Simulation summary

## NiPt2Fe2Mn (P4/mmm, tetragonal)
PBEsol results
remark: not the ground state
D(E) averaged from about 0.2 eV below to about 0.2 eV above E_F: 0.858 states/eV per atom
spin polarisation of the electronic states near the Fermi level: -42.21 %
maximum local spin moment: 3.504 Bohr magnetons

## GaMg2(10-10) slab (R32, rhombohedral), film thickness 9.2 Å
HSE06 results
work function: 3.5 eV

## TaH2, (111) surface slab, t ≈ 10 Å, outermost H atoms replaced with Cl
HSE06 results
work function: 3.5 eV

## La2Pd4P3 (I-4m2), (100) surface, 4.2 Å film
r2SCAN results
specific surface energy: 1.4 J/m2

## Rh3Cr (P63/mmc, hexagonal), nickel atom occupying a chromium lattice site (NiCr), x_Ni = 16.7%
r2SCAN-L results
D(E) averaged from about 0.4 eV below to about 0.4 eV above E_F: 1.163 states/eV per atom
spin polarisation of the electronic states near the Fermi level: 22.55 %
total spin moment per cell: 4.309 Bohr magnetons
maximum local spin moment: 1.794 Bohr magnetons

## Sn3NiRh2La3(10-10) slab (P-62m, hexagonal), film thickness 19.4 Å
r2SCAN results
work function: 2.6 eV

## rocksalt ZrN(001) slab (Fm-3m, cubic), film thickness 20.5 Å
r2SCAN results
work function: 2.1 eV
measured: ZrN (Fm-3m): work function 3.9 eV

## ZnMgSr2(110) slab (P4/mmm, tetragonal), film thickness 11.0 Å
r2SCAN results
remark: doubtful
D(E) averaged from about 0.2 eV below to about 0.2 eV above E_F: 0.938 states/eV per atom

## VRb2Cl3F(100) slab (Immm, orthorhombic), film thickness 6.3 Å
MACE-MPA-0 (machine-learned potential) results
remark: not the ground state
specific surface energy: 0.2 J/m2

## AlIn2Sc5 (I4/mmm, tetragonal), neutral scandium vacancy defect (VSc) (next to 2 Al, 4 In and 6 Sc), 32 atoms per supercell, pure elements as reference
r2SCAN results
defect formation energy: 1.4 eV

## BiCaSe2Br (C2/m, monoclinic)
PBEsol results
ΔE_f: -1.2 eV per atom

## Tl2CO3 (C2/m, monoclinic)
PBEsol results
ΔE_f: -1.2 eV per atom
measured: formation enthalpy -699 kJ/mol (monoclinic, 298 K)

## La5SnTe4 (I4/m), (100) surface, 10.2 Å film
LDA results
work function: 3.2 eV

## GaPd6Ba2As (R-3m, rhombohedral)
r2SCAN results
D(E) averaged from about 0.2 eV below to about 0.2 eV above E_F: 0.291 states/eV per atom

## PbSn2HgTe4 (P2/m), In substituting for Sn (site 2 of 2), 12.5% In
r2SCAN results
D(E) averaged from about 0.4 eV below to about 0.4 eV above E_F: 0.336 states/eV per atom

## Pb4SeS3 (Cmmm, orthorhombic)
r2SCAN results
density: 7.615 g/cm^3
avg. NN distance r_NN: 2.995 angstrom
a: 8.522 angstrom
unit-cell edge length b: 12.05 angstrom
lattice parameter c: 4.262 angstrom
average distance from S to its 6 nearest neighbors: 3.001 angstrom

## Bi2SSe2(001) slab (Pnma, orthorhombic), film thickness 11.5 Å
HSE06 results
electron affinity: 4.1 eV

## PdRh2 (I4/mmm, tetragonal), copper atom occupying a rhodium lattice site (CuRh), sublattice concentration 1/18
PET-OMat-S (machine-learned potential) results
ΔE_sub: 0.1 eV

## Ti4In2C (I41/amd), Mo substituting for Ti (13-fold site), 1 in 16
r2SCAN+D3(BJ)-ATM results
ΔE_sub: 1.0 eV

## AlY6Sb2 (P-62m, hexagonal), neutral aluminum-on-antimony antisite defect (AlSb), 27-atom host supercell
r2SCAN+SOC results
D(E) averaged from about 0.4 eV below to about 0.4 eV above E_F: 1.202 states/eV per atom

## WTa2N3 (P-6m2, hexagonal)
PET-OMat-S (machine-learned potential) results
remark: without LO-TO splitting
ω_max(Γ): 589 cm^-1

## La5Ge2Te (Fmmm, orthorhombic), aluminum atom occupying a germanium lattice site (AlGe) (site 2 of 2), sublattice concentration 1/8
HSE06 results
ΔE_sub: 1.2 eV

## Al3Ga2P5 (I-4m2, tetragonal), neutral oxygen at an interstitial site (O_{i}), 50 atoms per supercell, pure elements as reference
HSE06 results
defect formation energy: -1.8 eV

## AgLaSrSTe2 (Cmcm, orthorhombic), bismuth atom occupying a tellurium lattice site (BiTe), sublattice concentration 1/12
vdW-DF results
remark: doubtful
calculated max. energy gap near E_F: 0.632 eV